Simulation summary

* ZrV2C (Cmcm), on the lattice of NbV2C: GGA-PBEsol EPC constant λ 0.351, electron mean free path at room temperature 4.644 nm
* ZnSnF<sub>6</sub> (zinc hexafluorostannate) (R-3, no. 148), biaxial ε<sub>∥</sub> = +1.5%, (0001) plane: r²SCAN+D3(BJ) calculated minimum direct band gap 4.667 eV
* Cd<sub>2</sub>ZrO<sub>4</sub> (Pbam, no. 55), lattice fixed to that of Ca<sub>2</sub>ZrO<sub>4</sub>: HSE calculated minimum direct band gap 2.917 eV
* chalcopyrite GaAlAs2 (I-42d): revM06 calculated band gap 3.32 eV
* ZnGa<sub>2</sub>SiAs<sub>2</sub>P<sub>2</sub> (Fmm2, no. 42): GGA-PBEsol calculated band gap 1.12 eV
* ScInAl<sub>2</sub>N<sub>4</sub> (C2/m, no. 12), biaxial ε<sub>∥</sub> = +1.6%, (100) plane: r²SCAN energy difference ΔE with respect to the unstrained lattice 8.409 meV/atom, mean in-plane normal stress in the tension-positive convention 8.379 GPa
* Ga<sub>4</sub>Te<sub>3</sub>SSe<sub>2</sub> (Cm, no. 8): GGA-PBEsol mean atomic volume 31.1 A^3/atom
* bcc sulfur hexafluoride (Im-3m, no. 229): r²SCAN+D3(BJ) (remark: without LO-TO splitting) ω<sub>max</sub>(Γ) 873 1/cm
* LaMn<sub>2</sub>AlGaC (P4mm, no. 99): HSE (remark: doubtful) compression modulus 91 GPa
* HfTiAl6 (P4/mmm): AM05 formation energy -0.38 eV per atom
* Sc<sub>2</sub>Se<sub>3</sub> (scandium(III) selenide) (Immm, no. 71), [010] axis strained uniaxially by +0.5%: SCAN+rVV10 energy difference ΔE with respect to the unstrained lattice 0.165 meV/atom, uniaxial stress (+ tensile, − compressive) 0.700 GPa
* In3As2Sb (Imm2): r²SCAN calculated band gap 0.00 eV